An O atom (bonded to 1 In, 1 Ga and 2 Zn; 3.85 Å from the defect) at interstitial H (charge -1; as H on metal; nearest metals Zn at 1.7 Å, Zn at 1.9 Å, In at 2.2 Å, Ga at 2.7 Å and Ga at 3.1 Å) in amorphous InGaZnO₄ generated with a cooling rate of 3 K/ps was studied in r2SCAN (remark: not checked against measurements; a learned potential made the glass; usually not the lowest form at this charge; includes a lasting rearrangement of the glass; without the cell's charged background, about 0.2 eV higher per unit of positive charge; with the core hole its sign may differ), where its initial-state O 1s binding-energy shift (relative to its element's mean in the defect-free film) equals 0.39 eV and its initial-state O 1s binding-energy shift (relative to the same atom without the defect) equals -0.15 eV. An O atom (bonded to 3 In; to 4 In without the defect; 3.30 Å from the defect) at an O vacancy (charge 0; the missing O was bonded to 2 In and 1 Ga; nearest metals Ga at 1.6 Å, In at 2.2 Å, In at 2.6 Å, Ga at 3.0 Å and In at 3.6 Å) in amorphous indium-gallium oxide (3:1 In:Ga) was studied in r2SCAN (remark: not checked against measurements; a learned potential made the glass; with the core hole its sign may differ), where its initial-state O 1s binding-energy shift (relative to its element's mean in the defect-free film) equals -0.21 eV and its initial-state O 1s binding-energy shift (relative to the same atom without the defect) equals -0.38 eV. Within r2SCAN, an O atom (bonded to 1 In and 3 Zn; 1.67 Å from the defect) at interstitial H (charge +1; as a hydroxyl; nearest metals Zn at 2.5 Å, Zn at 2.5 Å, Zn at 2.5 Å, In at 2.6 Å and In at 2.7 Å) in amorphous mixed oxide of indium, gallium and zinc in the atomic proportions 2:1:2 (remark: not checked against measurements; a learned potential made the glass; the structure isn't a minimum in HSE06; without the cell's charged background, about 0.2 eV higher per unit of positive charge; with the core hole its sign may differ) is found to have an initial-state O 1s binding-energy shift (relative to its element's mean in the defect-free film) of 0.42 eV and an initial-state O 1s binding-energy shift (relative to the same atom without the defect) of -0.01 eV. Within r2SCAN, an O atom (bonded to 3 In and 1 Ga; 3.26 Å from the defect) at an O vacancy holding two H (charge +2; as one H on metal and a hydroxyl; the missing O was bonded to 3 In; nearest metals In at 1.9 Å, In at 2.1 Å, In at 2.3 Å, In at 3.1 Å and Ga at 3.3 Å) in amorphous mixed oxide of indium, gallium and zinc in the atomic proportions 2:1:1 (remark: not checked against measurements; a learned potential made the glass; without the cell's charged background, about 0.2 eV higher per unit of positive charge; with the core hole its sign may differ) is found to have an initial-state O 1s binding-energy shift (relative to its element's mean in the defect-free film) of 0.72 eV and an initial-state O 1s binding-energy shift (relative to the same atom without the defect) of 0.12 eV. An O atom (bonded to 4 In; 3.68 Å from the defect) at interstitial H (charge +1; as a hydroxyl; nearest metals In at 2.5 Å, In at 2.5 Å, In at 2.6 Å, In at 2.7 Å and In at 2.8 Å) in amorphous In2O3 was studied in r2SCAN (remark: not checked against measurements; a learned potential made the glass; without the cell's charged background, about 0.2 eV higher per unit of positive charge; with the core hole its sign may differ), where its initial-state O 1s binding-energy shift (relative to its element's mean in the defect-free film) equals -0.18 eV and its initial-state O 1s binding-energy shift (relative to the same atom without the defect) equals 0.10 eV. An O atom (bonded to 1 In, 1 Ga and 2 Zn; 2.97 Å from the defect) at interstitial H (charge +1; as a hydroxyl; nearest metals Zn at 2.3 Å, Zn at 2.6 Å, In at 2.6 Å, In at 2.6 Å and Ga at 2.8 Å) in amorphous In-Ga-Zn oxide (In:Ga:Zn = 5:1:3) was studied in r2SCAN (remark: not checked against measurements; a learned potential made the glass; without the cell's charged background, about 0.2 eV higher per unit of positive charge; with the core hole its sign may differ), where its initial-state O 1s binding-energy shift (relative to its element's mean in the defect-free film) equals -0.22 eV and its initial-state O 1s binding-energy shift (relative to the same atom without the defect) equals 0.09 eV. An O atom (bonded to 1 In and 3 Zn; 3.03 Å from the defect) at an O vacancy (charge +2; the missing O was bonded to 1 In and 2 Ga; nearest metals In at 2.2 Å, Ga at 3.0 Å, Ga at 3.0 Å, Zn at 3.1 Å and Ga at 3.4 Å) in amorphous mixed oxide of indium, gallium and zinc in the atomic proportions 1:1:2 was studied in r2SCAN (remark: not checked against measurements; a learned potential made the glass; without the cell's charged background, about 0.2 eV higher per unit of positive charge; with the core hole its sign may differ), where its initial-state O 1s binding-energy shift (relative to its element's mean in the defect-free film) equals 0.34 eV and its initial-state O 1s binding-energy shift (relative to the same atom without the defect) equals 0.30 eV. Within r2SCAN, an O atom (bonded to 2 In and 2 Zn; 3.42 Å from the defect) at an O vacancy holding one H (charge +1; as H on metal; the missing O was bonded to 3 In and 1 Ga; nearest metals In at 1.9 Å, In at 2.5 Å, In at 2.6 Å, Ga at 2.7 Å and Zn at 3.0 Å) in amorphous In-Ga-Zn oxide (In:Ga:Zn = 1:2:1) (remark: not checked against measurements; a learned potential made the glass; includes a lasting rearrangement of the glass; without the cell's charged background, about 0.2 eV higher per unit of positive charge; with the core hole its sign may differ) is found to have an initial-state O 1s binding-energy shift (relative to its element's mean in the defect-free film) of -0.03 eV and an initial-state O 1s binding-energy shift (relative to the same atom without the defect) of -0.35 eV. Within r2SCAN, an O atom (bonded to 2 Ga and 2 Zn; 2.63 Å from the defect) at interstitial H (charge -1; as H on metal; nearest metals Ga at 1.6 Å, Zn at 2.0 Å, Zn at 2.8 Å, Zn at 2.9 Å and Zn at 3.1 Å) in amorphous Ga-Zn oxide (Ga:Zn = 1:5) (remark: not checked against measurements; a learned potential made the glass; usually not the lowest form at this charge; includes a lasting rearrangement of the glass; without the cell's charged background, about 0.2 eV higher per unit of positive charge; with the core hole its sign may differ) is found to have an initial-state O 1s binding-energy shift (relative to its element's mean in the defect-free film) of 0.16 eV and an initial-state O 1s binding-energy shift (relative to the same atom without the defect) of -0.29 eV.